Computed values

* Al$_3$FeZr$_2$ in #166: PBEsol electronic DOS in a window of about ±0.4 eV centered on the Fermi energy 0.948 states/eV per atom, spin polarisation in the vicinity of the Fermi level -8.03 %, maximum spin magnetic moment on a single atom 1.756 Bohr magnetons
* Zn$_6$Ni in #63: rVV10 electronic DOS in a window of about ±0.4 eV centered on the Fermi energy 0.275 states/eV per atom
* Ti2WAl in P4/mmm, Ga substituting for Al, 1 in 8: PBEsol electronic DOS in a window of about ±0.4 eV centered on the Fermi energy 0.659 states/eV per atom
* α-AlTi$_3$C$_2$: LDA electronic DOS in a window of about ±0.4 eV centered on the Fermi energy 0.329 states/eV per atom
* Hf2VC3 in P-3m1: r²SCAN electronic DOS in a window of about ±0.4 eV centered on the Fermi energy 0.316 states/eV per atom
* Pd$_2$Ti in #139, Nb$_{\mathrm{Pd}}$ center, 1 of 18 replaced: HISS electronic DOS in a window of about ±0.4 eV centered on the Fermi energy 0.470 states/eV per atom
* PtTi$_3$ in #223, Mo$_{\mathrm{Pt}}$ center, 1 of 8 replaced: r2SCAN+SOC electronic DOS in a window of about ±0.4 eV centered on the Fermi energy 1.204 states/eV per atom
* Pd5In6 in C2/m, neutral Pd vacancy (site 2 of 3), 33-atom cell: HSE06 electronic DOS in a window of about ±0.4 eV centered on the Fermi energy 0.278 states/eV per atom
* fluorite-type PtAl2 in Fm-3m, Co substituting for Al, 1 in 16: HSE06 electronic DOS in a window of about ±0.4 eV centered on the Fermi energy 0.343 states/eV per atom, spin polarisation in the vicinity of the Fermi level -1.89 %, total spin magnetic moment of the cell 2.211 Bohr magnetons, maximum spin magnetic moment on a single atom 2.160 Bohr magnetons
* ordered Ba$_{0.75}$Sr$_{0.25}$Mg$_2$ in #160: WC electronic DOS in a window of about ±0.4 eV centered on the Fermi energy 0.856 states/eV per atom
* Pt3Pd2Zn4 in P-3m1: TM electronic DOS in a window of about ±0.4 eV centered on the Fermi energy 0.314 states/eV per atom
* V$_3$WTa$_2$C$_6$ in #2, Ti$_{\mathrm{V}}$ center (site 2 of 2), 1 of 6 replaced: PBEsol electronic DOS in a window of about ±0.4 eV centered on the Fermi energy 0.411 states/eV per atom